DFT results

| formula | symmetry | case | expt. | functional | remark | result |
|---|---|---|---|---|---|---|
| HfScZr₆Sb₄P₄ | Cm | - | - | DFT-HSE06 | - | theoretical energy gap 0.0 eV |
| SrAu2ZnSn | I-4m2 | Co substituting for Zn, 1 in 5 | - | SevenNet-0 (machine-learned potential) | - | energy of substitution 1.2 eV |
| ordered BaZr₀.₅Ti₀.₅N₂ | P4mm | - | - | DFT-PBEsol | - | unit cell dimension a 4.032 angstrom; length of lattice vector c 8.205 angstrom |
| MnPt₃ (0001) surface | P6₃/mmc | thickness t = 6.8 Å | - | DFT-r2SCAN | - | E_vac − EF 5.2 eV |
| AuAl (0 0 1) surface | P4/nmm | thickness t = 15.8 Å | bulk AuAl (monoclinic B31, P21/m): band gap 0 eV (metallic, no gap) | DFT-HSE06 | - | theoretical energy gap 0.0 eV |
| SrPbSe₂ | P4/mmm | bismuth incorporated on the lead sublattice, 1 out of 8 | - | DFT-HSE06 | doubtful | theoretical maximum gap around the Fermi energy 0.971 eV; net spin magnetic moment per cell 0.500 Bohr magnetons; largest on-site spin moment 0.184 Bohr magnetons |
| Bi4STe2Se3 | Cm | - | - | r2SCAN+D3(BJ) | - | ΔEf -0.4 eV atom⁻¹ |
| ScTiRh | P4/nmm | iridium incorporated on the rhodium sublattice, 1 out of 8 | - | DFT-HSE06 | - | density of electronic states g(E) within roughly 0.4 eV on either side of the Fermi level 0.499 states/eV per atom |